GeBiSbTe4 (R3m, rhombohedral) by LDA -> theoretical largest energy gap near the Fermi level 0.463 eV, theoretical energy of the lowest unoccupied state relative to the highest occupied state 0.463 eV [experiment: GeBiSbTe4 (trigonal, R-3m): band gap 0.2 eV]